compound & space group & system & theory & result & measured \\
\hline
Cu2O & Pn-3m & - & HSE06 & unit-cell edge length a 4.282 Å; mass per unit volume 6.054 g/cc; mean nearest-neighbour distance 1.854 Å; shortest O–X distance (X in the first shell) 1.854 Å; maximum first-shell bond length around oxygen 1.854 Å & a = 4.27 Å (cubic, 300 K), density = 6 g/cm³ (293 to 298 K) \\
ZnS & P6$_3$mc & +2.4% axial strain in the [11-20] direction & r²SCAN & unit-cell edge length a 3.803 Å; lattice parameter c 43.38 Å; mass per unit volume 4.100 g/cc; mean nearest-neighbour distance 2.334 Å; shortest S–X distance (X in the first shell) 2.331 Å; maximum first-shell bond length around sulfur 2.349 Å & unstrained ZnS (phase not stated): density = 4.079 g/cm³ (300 K) \\